Calculated properties

Within PBEsol on r²SCAN+rVV10 geometries, an isolated slab with 6 metal-atom layers built from bulk P21/c ZrO<sub>2</sub> in the (-111) orientation (magnesium doping in the outermost cation plane, 1 Mg in place of Zr plus 1 O vacancy per 44 Å², bare surfaces) (remark: the same calculation in r2SCAN+rVV10 missed its lab check) is found to have a segregation energy from the film center, negative if favorable of -1.580 eV per Mg.
a free-standing (001) film of 6 cation layers cut from monoclinic (P21/c) Hf0.5Zr0.5O2 (Hf and Zr in alternate planes, 2×1 cell, bare, doped with 1 Mg for Hf and 1 O vacancy per 53 Å² cell, dopants in the outermost cation layer at the face with the lower vacuum level before doping) was studied in one-shot HSE06 on r²SCAN+rVV10 orbitals and geometries (remark: the same calculation in r2SCAN+rVV10 missed its lab check), where its segregation energy from the film center, negative if favorable equals -1.391 eV per Mg.